{"formula": "tetragonal S3 W1", "sg": "P4/ncc", "xc": "r2SCAN", "remark": "doubtful: it includes the strain energy of another functional's geometry", "relative energy vs. the P6/mmm polymorph [meV/atom]": -324.8}